Calculated properties

Crystal; Symmetry; Theory; Calculated direct band gap [eV]
NaLuO2; P63/mmc; DFT-HSE06; 5.212